Calculated properties

Q: What does ωB97M-V with measured sublimation enthalpies and rev-vdW-DF2's formation energy of the solid give for the reaction TiI4(g) + 4 SiH2Cl2(g) → TiSi2(s) + 2 SiI2(g) + 8 HCl(g) (remark: this method missed its lab check)?
A: The ΔH_rxn(298 K) is 7.77 eV.

Task: estimate the CCSD(T) with measured sublimation enthalpies result for the reaction Ir(EtCp)(cod)(g) + 81/4 O2(g) → Ir(s) + 15 CO2(g) + 21/2 H2O(g) (cod: 1,5-cyclooctadiene).
Answer: ΔH_rxn(298 K) -89.54 eV

Task: estimate the ωB97M(2) with measured sublimation enthalpies and rev-vdW-DF2's formation energy of the solid result for the overall reaction MoCl₄(g) + 12 SiHCl₃(g) = MoSi₂(s) + 10 SiCl₄(g) + 6 H₂(g) (remark: the same calculation in ωB97M-V missed its lab check).
Answer: ΔH_rxn(298 K) -4.85 eV

Q: What does ωB97M(2) with measured sublimation enthalpies and rev-vdW-DF2's formation energy of the solid give for the reaction Pt(CH3)3Cp(g) + SiH4(g) → PtSi(s) + CpH(g) + 3/2 C2H4(g) + 3 H2(g) (remark: the same calculation in ωB97M-V missed its lab check)?
A: The ΔH_rxn(298 K) is -1.42 eV.

Q: What does CCSD(T) with measured sublimation enthalpies and rev-vdW-DF2's formation energy of the solid give for the reaction 2 Ru(chd)(CO)3(g) + 6 SiH3Cl(g) → Ru2Si3(s) + 2 chd(g) + 3 SiCl2(g) + 6 CO(g) + 9 H2(g) (chd: 1,3-cyclohexadiene)?
A: The ΔH_rxn(298 K) is 4.14 eV.

Q: What does ωB97M(2) with measured sublimation enthalpies and rev-vdW-DF2's formation energy of the solid give for the reaction 1/2 [ScCl3]2(g) + 9 Al(CH3)2Cl(g) → Al3Sc(s) + 6 Al(CH3)Cl2(g) + 12 CH3(g) (remark: the same calculation in ωB97M-V missed its lab check)?
A: The ΔH_rxn(298 K) is 21.85 eV.

Task: estimate the CCSD(T) with measured sublimation enthalpies result for deposition of solid Mo from gaseous MoO₂I₂ and CH₃OH by MoO₂I₂ + 3 CH₃OH → Mo + 3 HCHO + 2 H₂O + 2 HI, with all other species gaseous.
Answer: ΔH_rxn(298 K) 2.36 eV

Task: estimate the CCSD(T) with measured sublimation enthalpies and rev-vdW-DF2's formation energy of the solid result for the reaction Ti(N(CH3)2)4(g) + 7 AlH3(N(CH3)3)(g) → Al3Ti(s) + 4 AlH2(N(CH3)2)(g) + 7 N(CH3)3(g) + 13/2 H2(g).
Answer: ΔH_rxn(298 K) 2.59 eV

Task: estimate the ωB97M-V with measured sublimation enthalpies and rev-vdW-DF2's formation energy of the solid result for the reaction W(CO)₆(g) + 2/3 Si₃H₈(g) → WSi₂(s) + 6 CO(g) + 8/3 H₂(g) (remark: this method missed its lab check).
Answer: ΔH_rxn(298 K) 0.77 eV

Task: estimate the ωB97M-V with measured sublimation enthalpies and rev-vdW-DF2's formation energy of the solid result for the reaction NiCp(NO)(g) + 2 SiH3N(CH3)2(g) → NiSi2(s) + CpH(g) + 2 CH3NCH2(g) + H2(g) + NH3(g) + H2O(g) (remark: this method missed its lab check).
Answer: ΔH_rxn(298 K) -3.09 eV

Q: What does ωB97M-V with measured sublimation enthalpies and rev-vdW-DF2's formation energy of the solid give for the reaction Ru(Me-amd)2(CO)2(g) + 6 Al(CH3CH(CH2)CH3)3(g) → RuAl6(s) + 6 CH3CH(CH3)CH3(g) + 25/2 CH3C(CH2)CH3(g) + 2 CH3CHNCH3(g) + 2 CO(g) + 2 NH3(g) (Me-amd: N,N'-dimethylacetamidinate) (remark: this method missed its lab check)?
A: The ΔH_rxn(298 K) is 2.29 eV.

Q: What does ωB97M(2) with measured sublimation enthalpies and rev-vdW-DF2's formation energy of the solid give for the reaction 3 Ir(acac)(CO)2(g) + 5 SiH3CH3(g) → Ir3Si5(s) + 3 CH3C(O)CHCCH2(g) + C2H4(g) + 9 CO(g) + 29/2 H2(g) (acac: acetylacetonate) (remark: the same calculation in ωB97M-V missed its lab check)?
A: The ΔH_rxn(298 K) is 11.08 eV.

Task: estimate the CCSD(T) with measured sublimation enthalpies and rev-vdW-DF2's formation energy of the solid result for the reaction TaI5(g) + 9/2 SiH3N(CH3)2(g) → TaSi2(s) + 9/2 CH3NCH2(g) + 5/2 SiI2(g) + 9 H2(g).
Answer: ΔH_rxn(298 K) 7.58 eV

Q: What does ωB97M-V with measured sublimation enthalpies give for the reaction Ru(acac)2(CO)2(g) + 1/9 (CH3)3CNH2(g) → Ru(s) + Hacac(g) + 16/9 CH3CCH(g) + 2 CO2(g) + 1/9 HCN(g) (Hacac: acetylacetone (enol), acac: acetylacetonate) (remark: this method missed its lab check)?
A: The ΔH_rxn(298 K) is 2.70 eV.

Task: estimate the ωB97M(2) with measured sublimation enthalpies and rev-vdW-DF2's formation energy of the solid result for the reaction Co(iPr-dad)2(g) + 1/3 Si3H8(g) → CoSi(s) + 2 CH3CH(CH3)NCCHNC(CH3)CH3(g) + 10/3 H2(g) (iPr-dad: 1,4-diisopropyl-1,4-diazabutadiene) (remark: the same calculation in ωB97M-V missed its lab check).
Answer: ΔH_rxn(298 K) 2.37 eV

Q: What does CCSD(T) with measured sublimation enthalpies and rev-vdW-DF2's formation energy of the solid give for the reaction 3 MoBr4(g) + 7 SiHCl3(g) + H2(g) → Mo3Si(s) + 6 SiBr2Cl2(g) + 9 HCl(g)?
A: The ΔH_rxn(298 K) is -3.47 eV.

Q: What does ωB97M(2) with measured sublimation enthalpies give for the reaction Rh(CH2CHCHCH2)Cp(g) + 5/11 (CH3)3CNH2(g) → Rh(s) + 57/22 CH2CHCHCH2(g) + 5/11 HCN(g) (remark: the same calculation in ωB97M-V missed its lab check)?
A: The ΔH_rxn(298 K) is 2.00 eV.

Q: What does ωB97M(2) with measured sublimation enthalpies and rev-vdW-DF2's formation energy of the solid give for the reaction Co(acac)3(g) + Al(CH3)3(g) → CoAl(s) + 4 CH3CCH(g) + 6 CO(g) + 7 H2(g) (acac: acetylacetonate) (remark: the same calculation in ωB97M-V missed its lab check)?
A: The ΔH_rxn(298 K) is 13.24 eV.

Task: estimate the ωB97M-V with measured sublimation enthalpies and rev-vdW-DF2's formation energy of the solid result for the reaction NbH3Cp2(g) + 2 SiH3CH3(g) → NbSi2(s) + 2 CpH(g) + 5/2 H2(g) + 2 CH4(g) (remark: this method missed its lab check).
Answer: ΔH_rxn(298 K) -1.53 eV

Task: estimate the ωB97M(2) with measured sublimation enthalpies and rev-vdW-DF2's formation energy of the solid result for the reaction 3/2 [RhCl(CO)2]2(g) + 11/2 SiH4(g) → Rh3Si4(s) + 3/2 SiCl2(g) + 6 CO(g) + 11 H2(g) (remark: the same calculation in ωB97M-V missed its lab check).
Answer: ΔH_rxn(298 K) -2.38 eV

Task: estimate the ωB97M(2) with measured sublimation enthalpies and rev-vdW-DF2's formation energy of the solid result for the reaction Co(EtCp)2(g) + 2 SiH3CH3(g) → CoSi2(s) + 2 cyclo[C(CHCH3)CHCHCHCH](g) + C2H4(g) + 5 H2(g) (remark: the same calculation in ωB97M-V missed its lab check).
Answer: ΔH_rxn(298 K) 3.37 eV

Task: estimate the CCSD(T) with measured sublimation enthalpies and rev-vdW-DF2's formation energy of the solid result for the reaction Al(N(CH3)2)3(g) + Ir(CH2CHCH2)(CO)3(g) → IrAl(s) + 3 CH3NCH2(g) + 3/2 C2H4(g) + 3 CO(g) + H2(g).
Answer: ΔH_rxn(298 K) 3.60 eV

Q: What does ωB97M-V with measured sublimation enthalpies and rev-vdW-DF2's formation energy of the solid give for the reaction Ni(PF3)4(g) + Al(CH3)3(g) + 3/2 H2(g) → NiAl(s) + 4 PF3(g) + 3 CH4(g) (remark: this method missed its lab check)?
A: The ΔH_rxn(298 K) is -1.95 eV.

Q: What does ωB97M(2) with measured sublimation enthalpies and rev-vdW-DF2's formation energy of the solid give for the reaction 11 Al(C2H5)3(g) + 2 Ta(CH3)3Cl2(g) → Ta2Al(s) + 6 Al(C2H5)2(CH3)(g) + 4 Al(C2H5)2Cl(g) + 13/2 C2H4(g) + 13/2 C2H6(g) (remark: the same calculation in ωB97M-V missed its lab check)?
A: The ΔH_rxn(298 K) is -2.70 eV.

Task: estimate the CCSD(T) with measured sublimation enthalpies and rev-vdW-DF2's formation energy of the solid result for the reaction of Ni(PF₃)₄(g) with SiH₂I₂(g) to give NiSi(s), 4 PF₃(g) and 2 HI(g).
Answer: ΔH_rxn(298 K) 1.85 eV